Simulation summary

With r2SCAN, we obtain for the Σ67(972)[-111] symmetric tilt boundary in an fcc Cu bicrystal (remark: not checked against measurements) a work of separation of 2.86 J m⁻².